## Si-H bond breaking by aqueous OH⁻ etchant on silicon (SiH2(SiH3)-H cluster model), extra explicit waters: 3, etchant: 1 M, mechanism: associative
ωB97M-V/SMD//B3LYP-D4 results
remark: this method missed its lab check; in ωB97M-V/SMD it lies below a neighboring minimum, so is no barrier from that side
Gibbs energy of the third transition state relative to the separated reactants (H transfer, 25 °C): 51.9 kJ/mol

## the aqueous cleavage of the Si-N bond of Si(OSiH3)2(OH)-NHSiH3 (a cluster model of silicon oxynitride) by OH⁻, 3 further explicit waters, etchant at 1 mol/L, associative path
ωB97M-V/SMD//B3LYP-D4 results
remark: this method missed its lab check; in ωB97M-V/SMD it lies below a neighboring minimum, so is no barrier from that side
Gibbs energy of the third transition state relative to the separated reactants (Si-N breaks and H transfer, 25 °C): 23.8 kJ/mol

## aqueous cleavage of the Si-O bond of Si(OSi(OH)3)(OH)2-OSi(OH)3 (a cluster model of SiO2) by water, extra explicit H2O: 3, medium: pure water, mechanism: associative
ωB97M-V/SMD//B3LYP-D4 results
remark: this method missed its lab check; in ωB97M-V/SMD it lies below a neighboring minimum, so is no barrier from that side; a structure keeps a stray imaginary mode
Gibbs energy of the third transition state relative to the separated reactants (Si-O breaks, 25 °C): 65.4 kJ/mol

## combined attack of HF and H3O⁺ on BF2–OSi(OH)3 with B–O bond rupture in water (molecular model of borosilicate glass), microsolvated by 3 additional H2O, c(preassociated etchant) = 1 mol/L, associative path
PBE0-D3(BJ)/SMD//B3LYP-D4 results
remark: this method missed its lab check; no saddle was found, so a constrained structure stands in for it
Gibbs energy of the third transition state relative to the separated reactants (B-O breaks, 25 °C): 40.0 kJ/mol

## hydrolytic cleavage of the silicon–oxygen bond of the SiO2 model compound Si(OH)F2-OSi(OH)3 facilitated by aqueous H3PO4, extra explicit waters: 3, etchant: 1 M, mechanism: associative
r2SCAN-D4/SMD//B3LYP-D4 results
remark: this method missed its lab check; in ωB97M-V/SMD it lies below a neighboring minimum, so is no barrier from that side
Gibbs energy of the third transition state relative to the separated reactants (H transfer, 25 °C): 29.1 kJ/mol

## aqueous-phase B–O hydrolysis of the borosilicate glass model BF2–OSi(OH)3 with H3O⁺ as the acid, extra explicit waters: 3, etchant: 1 M, mechanism: associative
ωB97M-V/SMD//B3LYP-D4 results
remark: this method missed its lab check; no saddle was found, so a constrained structure stands in for it; probably too high, as the hydronium must stay beside the bond
Gibbs energy of the third transition state relative to the separated reactants (B-O breaks and H transfer, 25 °C): 45.6 kJ/mol

## reaction of H3O⁺(aq) with the low-k SiOCH model cluster SiF3-CH3 that hydrolyzes the Si–C bond, extra explicit waters: 3, etchant: 1 M, mechanism: associative
r2SCAN-D4/SMD//B3LYP-D4 results
remark: this method missed its lab check; in ωB97M-V/SMD it lies below a neighboring minimum, so is no barrier from that side; probably too high, as the hydronium must stay beside the bond
Gibbs energy of the third transition state relative to the separated reactants (Si-O breaks, 25 °C): 93.2 kJ/mol

## the aqueous cleavage of the Si-N bond of Si(OH)2F-NHSiH3 (a cluster model of silicon nitride) by F⁻, 3 further explicit waters, etchant at 1 mol/L, associative path
r2SCAN-D4/SMD//B3LYP-D4 results
remark: this method missed its lab check; in ωB97M-V/SMD it lies below a neighboring minimum, so is no barrier from that side
Gibbs energy of the third transition state relative to the separated reactants (H transfer, 25 °C): 32.8 kJ/mol
Gibbs energy of the fourth transition state relative to the separated reactants (Si-N breaks, 25 °C): 23.4 kJ/mol

## HF-induced splitting of Si(OSiH3)(OH)2-OSiH3 (SiO2 model cluster) at its Si–O bond under aqueous conditions, extra explicit waters: 6, etchant: 1 M, mechanism: associative
LC-ωPBE-D3(BJ)/SMD//B3LYP-D4 results
remark: this method missed its lab check; in ωB97M-V/SMD it lies below a neighboring minimum, so is no barrier from that side
Gibbs energy of the third transition state relative to the separated reactants (Si-O breaks, 25 °C): 48.3 kJ/mol

## the aqueous cleavage of the Si-Si bond of Si(OH)F-Si on an edge of a ten-atom cage cut from silicon and capped with H, as on a (100) face (a cluster model of silicon) by HF, 3 further explicit waters, etchant at 1 mol/L, associative path
PBE0-D3(BJ)/SMD//B3LYP-D4 results
remark: this method missed its lab check; in ωB97M-V/SMD it lies below a neighboring minimum, so is no barrier from that side
Gibbs energy of the third transition state relative to the separated reactants (2 H transfers, 25 °C): 38.6 kJ/mol

## Si–C acid hydrolysis by H3O⁺(aq) in SiC or SiCO modeled as a Si(OH)3-CH(SiH3)2 cluster, 3 additional explicit water molecules, 1 M etchant, dissociative pathway
ωB97M-V/C-PCM//B3LYP-D4 results
remark: this method missed its lab check; no saddle was found, so a constrained structure stands in for it; probably too high, as the hydronium must stay beside the bond
Gibbs energy of the third transition state relative to the separated reactants (Si-O forms, 25 °C): 129.9 kJ/mol

## the aqueous cleavage of the Si-N bond of Si(OH)3-NHSiH3 (a cluster model of silicon nitride) by F⁻, 3 further explicit waters, etchant at 1 mol/L, associative path
LC-ωPBE-D3(BJ)/SMD//B3LYP-D4 results
remark: this method missed its lab check; in ωB97M-V/SMD it lies below a neighboring minimum, so is no barrier from that side
Gibbs energy of the third transition state relative to the separated reactants (H transfer, 25 °C): 63.7 kJ/mol